Computed values

Crystal & Symmetry & Case & Functional & Result \\
\hline
GdTa3O9 & C2/c & - & r²SCAN+rVV10 & density 5.35 g/cm³; energy above competing phases 302 meV/atom; cohesive energy 7.26 eV/atom \\
RhNiMg₄(3 2 1) surface & I422, No. 97 & NM calculation & r²SCAN+rVV10 & surface energy 1.39 J/m² \\